crystal	symmetry	system	method	highest spin moment of any atom [μB]	E$_{strain}$ [meV atom⁻¹]	tension-positive uniaxial stress [GPa]
MoTlOCl4	C2	+3% uniaxial strain along [001], other dimensions held	rev-vdW-DF2	0.775	1.917	1.079